Calculated properties

When the polar o-phase of Hf₀.₅Zr₀.₅O₂ (Pca2₁) (εxx = εyy = +1% referred to the polar phase's (101) plane, this phase's own lowest-energy orientation, one SQS realization, Hf₁₆Zr₁₆O₆₄) is calculated with r²SCAN+rVV10, the effective CN of Hf is 6.8, the mean bond length of hafnium atoms is 2.139 Å, the effective CN of Zr is 6.7, the mean bond length of zirconium atoms is 2.151 Å, the effective CN of O is 3.4 and the mean bond length of oxygen atoms is 2.144 Å.
When a-Co₂₀Si₈₀ (melt-quench structure, spins initialised parallel) is calculated with LDA on PBEsol geometries (remark: not fully relaxed; a learned potential made the glass), the DOS(EF) is 0.34 states/(eV atom).